BeS in Fm-3m by r2SCAN meta-GGA => formation energy -0.62 eV/atom [measured: BeS (zincblende, F-43m): formation enthalpy -56 kcal/mol (298.15 K, solution calorimetry)]
Sr2Au in I4/mmm by GGA-PBEsol => mean Fermi velocity 4.688 10⁵ m/s, shear modulus (Hill average) 13.18 GPa, Young's modulus (Hill average) 33.68 GPa, elastic constant C11 53.42 GPa, elastic constant C12 16.91 GPa, elastic constant C13 13.49 GPa